formula & case & method & remark & minimum energy thermochemically required for the reaction at 0 K [eV] \\
\hline
gas-phase dissociative ionization e⁻ + SiBr(NMe2)3 → SiBr(NMe2)2⁺ + NMe2 + 2 e⁻ & - & r2SCAN-D4//ωB97X-D3(BJ) & not checked against measurements & 9.65 \\
gas-phase reaction e + NCO → CN + O⁺ + 2e & parent molecule: the neutral radical of the isocyanato ligand & r2SCAN-D4//ωB97X-D3(BJ) & not checked against measurements & 19.90 \\
electron-induced dipolar dissociation of gaseous RhI(CO)2 into I⁻ and Rh(CO)2⁺ & - & CCSD(T)//ωB97X-D3(BJ) & not checked against measurements; a ground state's spin is unsure & 7.54 \\
dissociative electron ionisation of isolated RuH(CO)4 (products: RuH(CO)3, CO⁺, 2 e⁻) & - & r2SCAN-D4//ωB97X-D3(BJ) & not checked against measurements & 15.50 \\
the gas-phase ion-pair formation e⁻ + ZrCl4(py) → ZrCl3(py)⁺ + Cl⁻ + e⁻ & py: pyridine & B2GP-PLYP-D3(BJ)//ωB97X-D3(BJ) & not checked against measurements & 6.84 \\
electron-attachment-induced fragmentation of vapor-phase MoO2I2 into MoOI2⁻ and neutral O & - & B2GP-PLYP-D3(BJ)//ωB97X-D3(BJ) & not checked against measurements & 4.17 \\
the gas-phase dissociative electron attachment e⁻ + Ni(NH2) → Ni + NH2⁻ & - & B2GP-PLYP-D3(BJ)//ωB97X-D3(BJ) & not checked against measurements; the double hybrid and the other functionals disagree; spin-contaminated; an electronic state is unsure & 1.13 \\
dissociative electron attachment to gas-phase SeH(NH2) producing SeH⁻ and NH2 & - & B2GP-PLYP-D3(BJ)//ωB97X-D3(BJ) & not checked against measurements & 0.21 \\
electron-attachment-induced cleavage of vapor-phase MnO2Cl into neutral MnOCl and the atomic oxygen anion & - & B2GP-PLYP-D3(BJ)//ωB97X-D3(BJ) & not checked against measurements; a ground state's spin is unsure; spin-contaminated & 2.61 \\
dissociative electron attachment to gas-phase MoBr(CO)4 producing MoBr(CO)3⁻ and CO & - & PBE0-D3(BJ)//ωB97X-D3(BJ) & not checked against measurements & -2.30 \\
gas-phase ion-pair formation e⁻ + VO(OMe)2 → VO(OMe)⁻ + OCH3⁺ (rearranged) + e⁻ & - & B2GP-PLYP-D3(BJ)//ωB97X-D3(BJ) & not checked against measurements & 10.52 \\
gas-phase reaction e + NFCl2 → NFCl + Cl⁺ + 2e & - & B2GP-PLYP-D3(BJ)//ωB97X-D3(BJ) & not checked against measurements & 14.28 \\
the gas-phase dissociative ionization e⁻ + YF3 → YF2⁺ + F + 2 e⁻ & - & B2GP-PLYP-D3(BJ)//ωB97X-D3(BJ) & not checked against measurements & 13.15 \\
gas-phase dissociative ionization e⁻ + SiH2(nPr) → SiH2 + nPr⁺ (rearranged) + 2 e⁻ & - & CCSD(T)//ωB97X-D3(BJ) & not checked against measurements & 9.88 \\
gas-phase electron-impact dissociative ionization TaCl + e⁻ → Cl⁺ + Ta + 2e⁻ & - & B2GP-PLYP-D3(BJ)//ωB97X-D3(BJ) & not checked against measurements; a ground state's spin is unsure; spin-contaminated; an atom's spin-orbit lowering may be too small & 17.14 \\
electron-attachment-induced fragmentation of vapor-phase AlF2Cl into AlFCl⁻ and neutral F & - & B2GP-PLYP-D3(BJ)//ωB97X-D3(BJ) & not checked against measurements & 4.48 \\